Simulation summary

clean W(110) surface, reaction Mo(NMe2)4 → C8H23MoN4* + H* (by C-H scission; Mo(NMe2)4 = tetrakis(dimethylamido)molybdenum) at a full inhibitor layer of aniline (bound by aniline → C6H6N* + ½ H2; 2.7 per nm²), less one molecule per cell,, 1.48 nm² cell, gas at 10 Pa; transition-state theory on optB88-vdW//r2SCAN+rVV10 (remark: not checked against measurements; an unconfirmed saddle; assumes that the H is carried off; its electronic state is in doubt; with estimated vibrations); base-10 logarithm of the per-site net rate in s⁻¹ at 150 °C, assuming no competing reactions: -1.7; base-10 logarithm of the per-site net rate in s⁻¹ at 250 °C, assuming no competing reactions: -2.6; base-10 logarithm of the per-site net rate in s⁻¹ at 350 °C, assuming no competing reactions: -3.1
disordered RuO2 layer on Ru(0001), with 3.8 OH per nm² (a model of ruthenium's native oxide), reaction HfCp(OMe)3 → Hf(OMe)3* + C5H5* (HfCp(OMe)3 = (cyclopentadienyl)trimethoxohafnium), 1.57 nm² cell; rev-vdW-DF2//r2SCAN+rVV10 (remark: r2SCAN+rVV10 missed its lab check on barriers; a lower path may exist; its electronic state is in doubt; one patch of a glass that a learned potential made); ETS − E(separated reactants): -0.43 eV
bare TiN(100) slab, reaction Ru(cymene)(chd) → Ru(chd)* + cymene* (Ru(cymene)(chd) = (1,3-cyclohexadiene)(p-cymene)ruthenium) at a full inhibitor layer of bis(dimethylamino)dimethylsilane (bound by SiMe2(NMe2)2 → SiC4H12N* + C2H6N*; 1.1 per nm²), 1.78 nm² cell, gas at 10 Pa; transition-state theory on rev-vdW-DF2//r2SCAN+rVV10 (remark: not checked against measurements; from a constrained structure, not a true saddle; its electronic state is in doubt; with estimated vibrations); log k (base 10, k in s⁻¹) for the surface reaction from the adsorbed state at 250 °C: -37.6
NH2-terminated α-cristobalite SiO2(101) (4.9 NH2/nm²), tricarbonyl(trimethylenemethane)ruthenium adsorbed, 1.63 nm² cell; transition-state theory on HSE06-D3(BJ)//r2SCAN+rVV10 (remark: not checked against measurements; the slab has a lower form; the surface is metastable, as it has a lower form); activation energy of non-dissociative desorption at 250 °C (Arrhenius): 0.50 eV; log10 of the rate constant for non-dissociative desorption in s⁻¹ at 150 °C: 11.0; log10 of the rate constant for non-dissociative desorption in s⁻¹ at 250 °C: 12.1; log10 of the rate constant for non-dissociative desorption in s⁻¹ at 350 °C: 12.9
amorphous HfO2 with 6.7 F per nm², reaction Ru(tmm)(CO)3 → Ru(tmm)(CO)2* + CO (Ru(tmm)(CO)3 = tricarbonyl(trimethylenemethane)ruthenium) at a full inhibitor layer of butanethiol (bound by BuSH + F* → C4H9S* + HF; 4.2 per nm²), less one molecule per cell,, 1.19 nm² cell, gas at 10 Pa; transition-state theory on optB88-vdW//r2SCAN+rVV10 (remark: not checked against measurements; one patch of a glass that a learned potential made; the slab has a lower form; with estimated vibrations); Arrhenius activation energy for reaction from the adsorbed state (250 °C): 1.77 eV; log k (base 10, k in s⁻¹) for the surface reaction from the adsorbed state at 250 °C: -4.4; log kb (base 10, backward reaction, s⁻¹) at 250 °C: 11.8; base-10 logarithm of the reactive sticking coefficient, 250 °C: -13.9
bare Ru(10-10), bis(ethylcyclopentadienyl)ruthenium adsorbed on a full inhibitor layer of (dimethylamino)trimethylsilane (bound by SiMe3(NMe2) → SiC5H14N* + ½ H2; 2.2 per nm²), 0.92 nm² cell; r2SCAN+rVV10 (remark: not checked against measurements; its electronic state is in doubt; r2SCAN+rVV10's magnetism here may be an artefact); energy of molecular adsorption, with negative values meaning bound: -1.10 eV
clean Cu(111) surface, TiI4 adsorbed on a full inhibitor layer of butanethiol (bound by BuSH → C4H9S* + ½ H2; 6.1 per nm²), less one molecule per cell,, 1.48 nm² cell; transition-state theory on rev-vdW-DF2//r2SCAN+rVV10 (remark: not checked against measurements; with estimated vibrations); activation energy of non-dissociative desorption at 400 °C (Arrhenius): 0.63 eV; log10 of the rate constant for non-dissociative desorption in s⁻¹ at 250 °C: 11.3; log10 of the rate constant for non-dissociative desorption in s⁻¹ at 400 °C: 12.7
amorphous MoO3 with an OH density of 4.1 nm⁻², as a model of native Mo oxide, tricarbonyl(trimethylenemethane)ruthenium adsorbed on a full inhibitor layer of aniline (bound by aniline + OH* → C6H6N* + H2O; 2.7 per nm²), less one molecule per cell,, 1.46 nm² cell; transition-state theory on optB88-vdW//r2SCAN+rVV10 (remark: not checked against measurements; one patch of a glass that a learned potential made; with estimated vibrations); activation energy of non-dissociative desorption at 250 °C (Arrhenius): 1.10 eV; log10 of the rate constant for non-dissociative desorption in s⁻¹ at 150 °C: 4.4; log10 of the rate constant for non-dissociative desorption in s⁻¹ at 250 °C: 6.9; log10 of the rate constant for non-dissociative desorption in s⁻¹ at 350 °C: 8.6
clean Co(0001) surface, reaction [C4H9O3P]H* + Hf(NMe2)4 → [C4H9O3P]Hf(NMe2)3* + HNMe2 (Hf(NMe2)4 = tetrakis(dimethylamido)hafnium) at a full inhibitor layer of butylphosphonic acid (bound by BuPO3H2 → PC4H10O3* + ½ H2; 5.4 per nm²), 1.47 nm² cell; rev-vdW-DF2//r2SCAN+rVV10 (remark: not checked against measurements; a structure isn't fully relaxed; from a constrained structure, not a true saddle); ETS − E(separated reactants): 4.39 eV; activation energy from the adsorbed state: 4.90 eV
bare TaN(100) (cubic, distorted), reaction Ru(dmbd)(CO)3 → C9H9O3Ru* + H* (by C-H scission, with the H going to the surface's N; Ru(dmbd)(CO)3 = tricarbonyl(2,3-dimethylbutadiene)ruthenium), 1.54 nm² cell, gas at 10 Pa; transition-state theory on rev-vdW-DF2//r2SCAN+rVV10 (remark: this method missed its lab check on sticking probabilities; a structure isn't fully relaxed; includes a rearrangement of the surface; its electronic state is in doubt; the adsorbed molecule has a nearly broken bond; the ideal slab's distortion is peculiar to this cell; the product can fall back, so it assumes a further step that takes 1 s; with estimated vibrations); base-10 logarithm of the per-site net rate in s⁻¹ at 150 °C, assuming no competing reactions: -7.6; base-10 logarithm of the per-site net rate in s⁻¹ at 250 °C, assuming no competing reactions: -6.0; base-10 logarithm of the per-site net rate in s⁻¹ at 350 °C, assuming no competing reactions: -4.9; base-10 logarithm of the per-site net rate in s⁻¹ at 450 °C, assuming no competing reactions: -4.2
clean Pt(111) surface, HfCl4 adsorbed on a full inhibitor layer of aniline (bound by aniline → aniline*; 1.8 per nm²), 1.67 nm² cell, gas at 10 Pa; transition-state theory on r2SCAN+rVV10 (remark: not checked against measurements; it binds more strongly between the inhibitors; rates may be too high at low temperature; with estimated vibrations); log10(equilibrium coverage) of the molecularly adsorbed species at 250 °C, as a fraction of sites and with reactions neglected: -1.1
Si(110), with one H on each top Si atom, Mo(CO)6 adsorbed, 1.25 nm² cell, gas at 10 Pa; transition-state theory on rev-vdW-DF2//r2SCAN+rVV10 (remark: not checked against measurements); log10(equilibrium coverage) of the molecularly adsorbed species at 250 °C, as a fraction of sites and with reactions neglected: -10.4
Si0.5Ge0.5(100)-(2×1), with one H on each dimer atom, reaction Si-H* + Ru(EtCp)2 → Si-Ru(EtCp)* + EtCpH (Ru(EtCp)2 = bis(ethylcyclopentadienyl)ruthenium), 1.22 nm² cell; optB88-vdW//r2SCAN+rVV10 (remark: r2SCAN+rVV10 missed its lab check on barriers; a lower path may exist; one random arrangement of the alloy); activation energy from the adsorbed state: 1.57 eV; ETS − E(separated reactants): 0.72 eV
Ge(100)-(2×1), with one H on each dimer atom, reaction Mo(CO)6 → Mo(CO)5* + CO, 1.28 nm² cell, gas at 10 Pa; transition-state theory on HSE06-D3(BJ)//r2SCAN+rVV10 (remark: r2SCAN+rVV10 missed its lab check on sticking probabilities); base-10 logarithm of the per-site net rate in s⁻¹ at 150 °C, assuming no competing reactions: -8.5; base-10 logarithm of the per-site net rate in s⁻¹ at 250 °C, assuming no competing reactions: -6.7; base-10 logarithm of the per-site net rate in s⁻¹ at 350 °C, assuming no competing reactions: -5.5; base-10 logarithm of the per-site net rate in s⁻¹ at 450 °C, assuming no competing reactions: -4.6
β-Si3N4(0001) with 6.0 OH and 6.0 NH per nm², carrying the product of O-H* + Mo(PhEt)2 → O-Mo(PhEt)(PhEt·H)*, reaction Mo(PhEt)(PhEt·H)* + H2 → MoH(PhEt)* + PhEt·H2, 1.50 nm² cell, gas at 10 Pa; transition-state theory on HSE06-D3(BJ)//r2SCAN+rVV10 (remark: not checked against measurements; a higher saddle may lie on the way; a lower path may exist; the reference surface relaxed to a lower form; the slab has a lower form; the surface rearranged as it relaxed; with estimated vibrations); base-10 logarithm of the per-site net rate in s⁻¹ at 150 °C, assuming no competing reactions: -8.6; base-10 logarithm of the per-site net rate in s⁻¹ at 250 °C, assuming no competing reactions: -6.3; base-10 logarithm of the per-site net rate in s⁻¹ at 350 °C, assuming no competing reactions: -4.8; base-10 logarithm of the per-site net rate in s⁻¹ at 450 °C, assuming no competing reactions: -3.7
clean Mo(110) surface, MoCl5 adsorbed on a full inhibitor layer of hexanethiol (bound by HexSH → C6H13S* + ½ H2; 5.9 per nm²), 1.54 nm² cell; r2SCAN+rVV10 (remark: the adsorbed precursor is ionized, so this holds only at about one per cell); closest Mo···H contact, Mo of the molecule to H of an inhibitor: 2.79 Å; height of the precursor's Mo relative to the undisturbed layer's topmost non-H atom: 3.0 Å; net QTAIM (Bader) charge of the adsorbed species: -0.59 e
bare TiC(100) slab, bis(ethylcyclopentadienyl)ruthenium adsorbed on a full inhibitor layer of butanethiol (bound by BuSH → C4H9S* + H*; 2.5 per nm²), 1.21 nm² cell, gas at 10 Pa; transition-state theory on rev-vdW-DF2//r2SCAN+rVV10 (remark: not checked against measurements; with estimated vibrations); log10(equilibrium coverage) of the molecularly adsorbed species at 250 °C, as a fraction of sites and with reactions neglected: -6.3
OH-terminated amorphous TiO2 (4.1 OH nm⁻²), reaction O-H* + Mo(C6H6)2 → O-Mo(C6H6)(C6H6·H)*, 1.46 nm² cell; rev-vdW-DF2//r2SCAN+rVV10 (remark: not checked against measurements; a structure isn't fully relaxed; one patch of a glass that a learned potential made); reaction energy from the separated reactants to the adsorbed products: -0.91 eV
hydroxylated wurtzite ZnO(0001), with 5.6 bridging OH per nm², reaction HfCl4 → HfCl3* + Cl* at a full inhibitor layer of (dimethylamino)trimethylsilane (bound by SiMe3(NMe2) + H* → SiC3H9* + C2H7N; 2.8 per nm²), less one molecule per cell,, 1.44 nm² cell, gas at 10 Pa; transition-state theory on ωB97M-V//r2SCAN+rVV10 (remark: not checked against measurements; the polar slab has an unscreened field; with estimated vibrations); log k (base 10, k in s⁻¹) for the surface reaction from the adsorbed state at 250 °C: 6.9
clean Rh(111) surface, reaction C4H9S* → C4H8 + SH* at a full inhibitor layer of butanethiol (bound by BuSH → C4H9S* + ½ H2; 7.0 per nm²), 0.99 nm² cell; transition-state theory on r2SCAN+rVV10 (remark: this method missed its lab check on layers' densities and losses; a higher saddle may lie on the way; a lower path may exist; r2SCAN+rVV10's magnetism here may be an artefact; the loss may only thin the layer; with estimated vibrations); base-10 logarithm of the per-site net rate in s⁻¹ at 150 °C, assuming no competing reactions: -14.5; base-10 logarithm of the per-site net rate in s⁻¹ at 250 °C, assuming no competing reactions: -9.3; base-10 logarithm of the per-site net rate in s⁻¹ at 350 °C, assuming no competing reactions: -5.8; base-10 logarithm of the per-site net rate in s⁻¹ at 450 °C, assuming no competing reactions: -3.2
OH-terminated amorphous InGaZnO4 (6.9 OH nm⁻²), reaction [C6H6N]* + Ru(tmm)(CO)3 → [C6H6N]Ru(tmm)(CO)2* + CO (Ru(tmm)(CO)3 = tricarbonyl(trimethylenemethane)ruthenium) at a full inhibitor layer of aniline (bound by aniline + OH* → C6H6N* + H2O; 4.3 per nm²), 1.16 nm² cell, gas at 10 Pa; transition-state theory on rev-vdW-DF2//r2SCAN+rVV10 (remark: not checked against measurements; from a constrained structure, not a true saddle; one patch of a glass that a learned potential made; the slab has a lower form; with estimated vibrations); log k (base 10, k in s⁻¹) for the surface reaction from the adsorbed state at 250 °C: -25.3
hydroxylated rutile-type SnO2(110) with 4.7 μ1-OH and 4.7 μ2-OH per nm², HfCl4 adsorbed, 1.29 nm² cell, gas at 10 Pa; transition-state theory on r2SCAN+rVV10 (remark: not checked against measurements; sensitive to the slab's thickness); log10(equilibrium coverage) of the molecularly adsorbed species at 250 °C, as a fraction of sites and with reactions neglected: 0.0
(2×1)-reconstructed Si0.5Ge0.5(100) with every dimer atom capped by one H, versus a-SiO2 bearing 4.1 OH nm⁻², initial uptake of tricarbonyl(trimethylenemethane)ruthenium with no inhibitor, precursor at 10 Pa; transition-state theory on HSE06-D3(BJ)//r2SCAN+rVV10 (no better than guessing on published processes) (remark: r2SCAN+rVV10 missed its lab check on sticking probabilities; first steps on ideal surfaces, not a film's selectivity; one patch of a glass that a learned potential made; the limits are for a further step that takes 1 s or no time; the reference surface relaxed to a lower form; the slab has a lower form; this approach missed its lab check on selectivity; uptake on H-terminated SiGe is rough); lower bound on log10 of the ratio of the uptake rate on H-terminated SiGe to that on SiO2 at 250 °C: -7.5; lower bound on log10 of the ratio of the uptake rate on H-terminated SiGe to that on SiO2 at 350 °C: -6.0; log10 relative uptake rate on H-terminated SiGe vs. SiO2 at 250 °C (upper limit): -5.3; log10 relative uptake rate on H-terminated SiGe vs. SiO2 at 350 °C (upper limit): -2.0
Cu2O(100) with 5.6 bridging OH per nm² (a model of copper's native oxide), carrying the product of Mo(C6H6)2 → C12H11Mo* + H* (by C-H scission), reaction Mo(C6H6)(C6H5)* + H2 → Mo(C6H5)(H2)* + C6H6 (with the co-reactant's H-H bond parted), 1.43 nm² cell; rev-vdW-DF2//r2SCAN+rVV10 (remark: not checked against measurements; a higher saddle may lie on the way; a lower path may exist; an approximate top, which may be no true saddle; an unconfirmed saddle; the precursor's own reaction is doubtful); activation energy from the adsorbed state: 1.38 eV; ETS − E(separated reactants): 1.27 eV
wurtzite CoO(0001) with 5.7 bridging OH per nm² (a model of cobalt's native oxide), reaction C4H9S* + H2 → BuSH + H* at a full inhibitor layer of butanethiol (bound by BuSH + OH* → C4H9S* + H2O; 5.7 per nm²), 1.40 nm² cell; r2SCAN+rVV10 (remark: an unconfirmed saddle; the reference surface relaxed to a lower form; the surface rearranged as it relaxed); Bader charge of the reacting S atom at the transition state: -0.13 e
amorphous WO3 with 4.1 OH per nm² (a model of tungsten's native oxide), carrying the product of O-H* + RuCpEt(CO)2 → O-Ru(C5H5)(CO)2* + C2H6, H2 adsorbed, 1.46 nm² cell, gas at 10 Pa; transition-state theory on ωB97M-V//r2SCAN+rVV10 (remark: not checked against measurements; one patch of a glass that a learned potential made; the precursor's own reaction is doubtful); log10(equilibrium coverage) of the molecularly adsorbed species at 250 °C, as a fraction of sites and with reactions neglected: -8.1
OH-terminated amorphous Al2O3 (7.2 OH nm⁻²), reaction O-H* + WCl5 → O-WCl4* + HCl at a full inhibitor layer of acetylacetone (enol) (bound by Hacac + OH* → C5H7O2* + H2O; 3.6 per nm²), less one molecule per cell,, 1.11 nm² cell, gas at 10 Pa; transition-state theory on HSE06-D3(BJ)//r2SCAN+rVV10 (remark: not checked against measurements; a product has no bond to the surface, and might desorb; a surface atom is drawn up, over an unknown barrier; from a constrained structure, not a true saddle; one patch of a glass that a learned potential made; the slab has a lower form; the top may be a constrained point on the way into the layer; with estimated vibrations); log kb (base 10, backward reaction, s⁻¹) at 400 °C: 3.5
(0001)-oriented 4H-SiC whose topmost Si atoms each carry one chemisorbed H, 1.56 nm² cell; HSE06-D3(BJ)//r2SCAN+rVV10 (remark: on the hexagonally stacked one of this polytype's two terraces); energy of the highest occupied electronic state of the slab with respect to the vacuum level: -6.50 eV; LUMO energy of the slab relative to the vacuum level: -2.59 eV
AlN(0001) with 3/4 ML NH2 and 1/4 ML NH3 on the top-layer Al atoms, reaction N-H* + MoO2Br2 → N-MoO2Br* + HBr, 1.00 nm² cell; r2SCAN+rVV10 (remark: not checked against measurements; the polar slab has an unscreened field); reaction energy including product desorption, relative to the separated reactants, with the surface annealed: -0.23 eV